GGA-PBEsol predicts that Ag2 Br3 I1 Na2 in P4/mmm, No. 123 has a transverse elastic wave velocity in the polycrystal of 1.513 km/s and a Θ$_{D}$ (elastic) of 172.1 K.
GGA-PBEsol predicts that Cd1 Se4 Te1 Zn4 in R3m, No. 160 ((11-20) biaxial strain, ε = -0.8%) (remark: without LO-TO splitting) has a highest Γ-point phonon frequency of 232 1/cm.
HSE gives the Co-Mn compound CoMn$_{8}$ in I4/mmm, No. 139 (lattice parameters set to CoNi$_{8}$ values) an average DOS within approximately ±0.2 eV of the Fermi level of 0.321 states/eV per atom, a spin polarisation near the Fermi level of -33.79 % and a largest local magnetic moment (spin contribution) of 3.769 Bohr magnetons.
DFT-LDA gives SrSn4Se2S3 in Imm2 (remark: doubtful: it includes the strain energy of another functional's geometry) a formation energy per atom of -0.8 eV atom⁻¹.
GGA-PBEsol predicts that the Y-Ru-Al compound YRuAl$_{2}$ in Cmcm, No. 63 (remark: without LO-TO splitting) has a highest Γ-point phonon frequency of 323 1/cm.
GGA-PBEsol predicts that CdO in P63/m has an elastic stiffness c44 of 11.09 GPa, a Voigt-Reuss-Hill Poisson ratio ν$_{VRH}$ of 0.425, a longitudinal sound speed in the polycrystalline material of 4.248 km/s, a transverse elastic wave velocity in the polycrystal of 1.531 km/s and a Θ$_{D}$ (elastic) of 191.7 K. In experiments on CdO (NaCl type, Fm-3m), the Debye temperature is 255 K (298 K, diffraction, X-ray Debye-Waller factors).
PET-OMat-S (machine-learned potential) predicts that ScInAl$_{2}$N$_{4}$ (scandium indium aluminum nitride) in C2/m, No. 12 (under 2 GPa) has an isotropic average of the lattice thermal conductivity tensor at 300 K of 11.38 W m⁻¹ K⁻¹ and a Tr(κ$_{L}$)/3 at 300 K with zero isotopic mass variance of 11.39 W m⁻¹ K⁻¹.
vdW-DF-cx predicts that the Mn-Pt-Cu compound MnPtCu$_{2}$ in I4/mmm, No. 139 has a theoretical E$_{gap}$ of 0.0 eV.